Computed values

[r2SCAN+rVV10] (001)-oriented BaLa3Ga4 surface in #59: surface energy = 0.3 J m-2